HSE06 hybrid DFT predicts that a neutral vacancy on the Si sublattice (next to 3 Hf and 3 Mo) in Hf$_{3}$MoC$_{2}$Si$_{2}$ in P3m1 (vs. pure elements, 32 atoms/cell) (remark: doubtful: it includes the strain energy of another functional's geometry) has a formation enthalpy of 2.38 eV. HSE06 hybrid DFT predicts that a neutral vacancy on the Nb sublattice (next to 1 C and 5 N) in Nb$_{3}$CN$_{2}$ in Cmc2$_{1}$ (vs. pure elements, 24 atoms/cell) (remark: doubtful: it includes the strain energy of another functional's geometry) has a formation enthalpy of 3.43 eV. HSE06 hybrid DFT gives a neutral vacancy on the P sublattice in InB$_{4}$N$_{4}$P in R3m (vs. pure elements, 40 atoms/cell) (remark: doubtful: it includes the strain energy of another functional's geometry) a formation enthalpy of 2.59 eV. r2SCAN+rVV10 gives a neutral I self-interstitial in K$_{2}$LaO$_{6}$I in Fm-3m (vs. pure elements, 40 atoms/cell) (remark: doubtful: it includes the strain energy of another functional's geometry) a formation enthalpy of 6.25 eV. r2SCAN+D3(BJ) predicts that a neutral O vacancy (site 2 of 8) in Sr3CaSn4O12 in Pm (40-atom cell, from the pure elements) has a formation enthalpy of 4.87 eV. MACE-MPA-0 (machine-learned potential) predicts that a neutral H interstitial defect in Co$_{5}$Pt$_{7}$ in Cm (Pt-rich limit, 36-atom supercell) has a formation enthalpy of 0.38 eV. HSE06 hybrid DFT gives a neutral Ca vacancy in CaLa2Zn in P4/mmm (32-atom cell, from the pure elements) (remark: doubtful: it includes the strain energy of another functional's geometry) a formation enthalpy of 1.39 eV. r2SCAN meta-GGA gives a neutral vacancy on the La sublattice in SrLa$_{2}$RuO$_{6}$ in R-3 (vs. pure elements, 30 atoms/cell) a formation enthalpy of 7.21 eV. HSE06 hybrid DFT predicts that a neutral vacancy on the Hf sublattice (site 1 of 3) in Hf$_{3}$WO$_{8}$ in P2 (vs. pure elements, 24 atoms/cell) (remark: doubtful: it includes the strain energy of another functional's geometry) has a formation enthalpy of 3.28 eV. GGA-PBEsol gives a neutral Ir vacancy (14-fold site) in V3Ir4Al8 in Pm-3m (30-atom cell, from the pure elements) a formation enthalpy of 3.16 eV. r2SCAN+D3(BJ) predicts that a neutral vacancy on the P sublattice (site 1 of 3) in In$_{7}$P$_{3}$As$_{4}$ in R3m (vs. pure elements, 42 atoms/cell) (remark: doubtful: it includes the strain energy of another functional's geometry) has a formation enthalpy of 2.87 eV. GGA-PBEsol gives neutral Cr on the Co site in MgCoCrS$_{4}$ in Imma (vs. pure elements, 28 atoms/cell) a formation enthalpy of -0.81 eV.